Simulation summary

Calculations on a freestanding sheet of TiReS2Se2 with PBEsol+SOC yield a DOS within ~0.2 eV of EF of 0.339 states/eV per atom.